{"formula": "a-InGaZnO4", "case": "O atom (bonded to 2 In, 1 Ga and 1 Zn; 3.17 Å from the defect) at an O vacancy holding one H (charge -1; as H on metal; the missing O was bonded to 2 In and 1 Zn; nearest metals In at 2.0 Å, In at 2.1 Å, Zn at 2.4 Å, Ga at 2.8 Å and Ga at 2.9 Å)", "xc": "LAK on r²SCAN geometries", "remark": "such values missed their lab check; a learned potential made the glass; metals trap two of the electrons, and in HSE06 such forms are almost never as stable as charge +1", "¹⁷O QCC (C_Q) [MHz]": -2.64}